Q: What does r2SCAN give for orthorhombic CuAuGa (Ama2)?
A: The field gradient Vzz (Au) is -12.9 ×10²¹ V/m² and the field gradient's asymmetry (Au) is 0.03.

Task: estimate the r2SCAN result for hexagonal BaHgO2 (P6322).
Answer: field gradient Vzz (Hg) -75.1 ×10²¹ V/m², field gradient's asymmetry (Hg) 0.03, quadrupole coupling size (Hg) 702 MHz and highest NQR line (Hg) 351 MHz

Task: estimate the r2SCAN result for monoclinic Sr2Au2Sn (C2/c).
Answer: field gradient Vzz (Au) 40.5 ×10²¹ V/m² and field gradient's asymmetry (Au) 0.31

Q: What does r2SCAN give for Hg(OH)F (P212121)?
A: The field gradient Vzz (Hg) is -42.2 ×10²¹ V/m², the field gradient's asymmetry (Hg) is 0.20, the quadrupole coupling size (Hg) is 394 MHz and the highest NQR line (Hg) is 199 MHz.